DFT results

HSE06 hybrid DFT predicts that TaNbWCu3 in Pm has a theoretical E_g of 0.00 eV. DFT (PBEsol) predicts that ordered Sc0.5Al0.5N in #123 (+0.8% biaxial strain in the (001) plane) (remark: without LO-TO splitting) has a maximum zone-center phonon frequency (no LO-TO splitting) of 636 cm^-1.